Calculated properties

Crystal & Symmetry & Theory & Formation energy from the elements [eV per atom] \\
\hline
Al2 As4 Ga3 P1 & R3m, rhombohedral & DFT-PBE & -0.4 \\